{"formula": "2H-gallium(II) sulfide", "xc": "LDA (VWN)", "computed direct band gap [eV]": 1.472, "observed": "smallest direct gap 3.05 eV (hexagonal)"}
{"formula": "ScInAlN3", "sg": "P3m1", "xc": "HSE06", "computed direct band gap [eV]": 3.498}
{"formula": "CuH4NS4W", "sg": "I-4, No. 82", "xc": "SCAN+rVV10", "computed direct band gap [eV]": 2.186}
{"formula": "ordered PbS0.25Te0.75", "sg": "R3m, No. 160", "xc": "DD-PBE0+SOC", "computed direct band gap [eV]": 1.299}